DFT results

Hf4O2N3 (Cm) / MACE-MPA-0 (machine-learned potential) / volume per atom: 12.6 Å3/atom
YCu11Zn (P-1) / r2SCAN+SOC / density of states within about 0.4 eV of the Fermi energy: 0.355 states/eV per atom